Simulation summary

Task: estimate the PBE result for nitratine (sodium nitrate) (R3̄c, rhombohedral) ((112̄0) biaxial strain, ε = +0.75%) (remark: doubtful).
Answer: harmonic mean of the directional hole effective masses 7.084 m_0

Task: estimate the LDA result for Cd₂SSe (P3m1, trigonal).
Answer: calculated lowest direct bandgap 0.529 eV

Task: estimate the PBE result for InN₂Sc (P4/mmm, tetragonal) (remark: doubtful).
Answer: static ε_r 74

Task: estimate the PW91 result for SrCl2 (P42/mnm).
Answer: calculated band gap 5.3 eV
When SrCl2 (Fm-3m) is measured, the band gap is 7.5 eV.